First-principles data

Formula, System, Functional, Remark, "log10 rate constant (cm3 molecule-1 s-1, 100 °C, high-P limit)", "log10 rate constant (cm3 molecule-1 s-1, 200 °C, high-P limit)", "log10 rate constant (cm3 molecule-1 s-1, 300 °C, high-P limit)", "log10 rate constant (cm3 molecule-1 s-1, 400 °C, high-P limit)"
the gas-phase reaction Ru(tmm)(CO)2 + Si(OH)3(Si(OH)3) → Ru(Si(OH)3)2(tmm)(CO)2, "second reactant: a molecular model of an oxygen vacancy, which is an Si-Si bond; surface modeled: silica; tmm: trimethylenemethane", transition-state theory with Eckart tunneling on PBE0-D3(BJ)//ωB97X-D3(BJ), "not checked against measurements; overstated, as the saddle lies below the reactants", -13.5, -14.2, -14.7, -15.0